First-principles data

ωB97X-D3(BJ) predicts that gaseous S(NEtMe)2⁻ (doublet, in loosely held pieces, anion of: bis(ethylmethylamido)sulfur) (remark: the ion is at best metastable) has a Hirshfeld partial charge on sulfur of -0.47 e and a Hirshfeld Nα − Nβ for the S atom of 0.03.
ωB97X-D3(BJ) gives gaseous S(OtBu)2⁺ (doublet, cation of: bis(tert-butoxo)sulfur) a Hirshfeld partial charge on sulfur of 0.48 e, a Hirshfeld charge on each tert-butoxo ligand of 0.26 e, a Hirshfeld Nα − Nβ for the S atom of 0.60, a lowest Hirshfeld spin population on one tert-butoxo ligand of 0.17 and a highest Hirshfeld spin population on one tert-butoxo ligand of 0.23.